Within CHGNet 0.3.0 (machine-learned potential), ordered HgSe0.5S0.5 in P-4m2, tetragonal (superlattice with a 1 + 1 repeat) is found to have a compression modulus of 44 GPa.

Rb2AlGaS4 in Pm, monoclinic (superlattice with a 2 + 2 repeat) was studied in r2SCAN meta-GGA, where its V/N equals 31.9 Å^3/atom.

Cs2AuCuTeSe in Cm, monoclinic (superlattice with a 1 + 1 repeat) was studied in r2SCAN+D4, where its heat of formation equals -0.78 eV atom⁻¹.

Within HSE06 hybrid DFT, TaTiSi4 in P2/c (2 + 2 superlattice) is found to have a density of states within about 0.4 eV of the Fermi energy of 0.224 states/eV per atom.

Within PBEsol+SOC, Sr2CdSi in Amm2 is found to have a density of states within about 0.4 eV of the Fermi energy of 0.725 states/eV per atom.

A sheet of TaNbCSe2 (two layers, parallel, Se over Se) was studied in v2-sregTM (remark: doubtful), where its work function Φ equals 5.15 eV.

Within TM, a 2D sheet of Po3Bi2 (parallel bilayer, Po-on-Po stacking) is found to have an ionization energy of 4.62 eV.

TaNbPd in P4/nbm, tetragonal (superlattice with a 2 + 2 repeat) was studied in r2SCAN meta-GGA, where its crystallographic density Dx equals 12.11 g cm⁻³, its nearest-neighbor distance averaged over all atoms equals 2.662 Å, its cell length a equals 6.385 Å, its unit-cell parameter c equals 10.24 Å, its average distance between Ta and its 15 nearest neighbours equals 3.091 Å and its average distance between Nb and its 15 nearest neighbours equals 3.109 Å.

Within DFT (PBEsol), In2Cu5Ir5 in P2/m, monoclinic (superlattice with a 1 + 1 repeat) is found to have a V/N of 14.2 Å^3/atom.

Sr2MnZnO2SeS in P3m1, trigonal (superlattice with a 1 + 1 repeat) was studied in HSE06 hybrid DFT (remark: doubtful: the result may have an error that comes from the set-up or the analysis), where its photon energy at which the absorption coefficient reaches 10 μm⁻¹ equals 4.419 eV.

Within DFT (PBEsol), CrFePt6 in Pmma (2 + 2 superlattice) (remark: doubtful) is found to have a MCA energy (positive for easy-axis anisotropy) of 0.305 meV/atom and a magnetocrystalline anisotropy energy density (positive for an easy axis) of 3.396 MJ/m³.

KNaNbCl2Br4 in Cm, monoclinic (superlattice with a 1 + 1 repeat) was studied in SevenNet-0 (machine-learned potential), where its V/N equals 32.4 Å^3/atom.

Within PET-OMat-S (machine-learned potential), ZnSiSbAs in C2 (3 + 3 superlattice) is found to have a modulus of rigidity (Hill average) of 32.78 GPa, an aggregate Young's modulus Y (VRH) of 82.14 GPa, a Poisson's ratio (Voigt–Reuss–Hill average) of 0.253, a polycrystalline longitudinal sound velocity of 4.550 km s⁻¹, a speed of sound (shear waves, polycrystal) of 2.616 km s⁻¹ and a Debye temperature from elastic constants of 295.2 K.

WB2 in R-3m was studied in DFT (PBEsol), where its heat of formation equals -0.38 eV atom⁻¹.

Within PET-OMat-S (machine-learned potential), Rb2K2AgAuP2 in Pm, monoclinic (superlattice with a 2 + 2 repeat) is found to have a compression modulus of 19 GPa.

NbS2 in R-3m, rhombohedral was studied in rev-vdW-DF2, where its V/N equals 19.5 Å^3/atom.

Within r2SCAN meta-GGA, Ru2Ni4Al2C in P4/mmm, tetragonal is found to have a density of states within about 0.4 eV of the Fermi energy of 0.725 states/eV per atom.

ZrSnS2Te2 in Cc, monoclinic was studied in rVV10 (remark: doubtful: it includes the strain energy of another functional's geometry), where its heat of formation equals -0.71 eV atom⁻¹.

Within PET-MAD-S 1.6 (machine-learned potential), NbVRu4Zn2 in P4/mmm, tetragonal (superlattice with a 1 + 1 repeat) is found to have a heat of formation of -0.30 eV atom⁻¹.

ScTiGe in P4/nmm, tetragonal was studied in PET-OMat-S (machine-learned potential), where its compression modulus equals 94 GPa.

Within rigid-ion Morse (force field), BaLi2O2 in I41/amd, tetragonal is found to have a C44 of 14.48 GPa, a highest phonon frequency at q = 0 for the cell used in the calculation of 960.4 cm^-1, a Poisson's ratio (Voigt–Reuss–Hill average) of 0.324, a polycrystalline longitudinal sound velocity of 4.487 km s⁻¹, a speed of sound (shear waves, polycrystal) of 2.292 km s⁻¹ and a Debye temperature from elastic constants of 301.7 K.

AlB2-type CaSi2 was studied in r2SCAN meta-GGA, where its crystallographic density Dx equals 2.618 g cm⁻³, its nearest-neighbor distance averaged over all atoms equals 2.614 Å, its cell length a equals 4.036 Å, its unit-cell parameter c equals 4.327 Å and its average distance between Ca and its 12 nearest neighbours equals 3.180 Å. When CaSi2 (C12, R-3m) is measured, the density is 2.5 g/cm³.

Within r2SCAN meta-GGA, ordered Ba0.5Ca0.5Si2 in P6/mmm, hexagonal (superlattice with a 1 + 1 repeat) is found to have a heat of formation of -0.36 eV atom⁻¹.

NbCoNi4 in F-43m, cubic was studied in PET-OMat-S (machine-learned potential), where its heat of formation equals -0.12 eV atom⁻¹.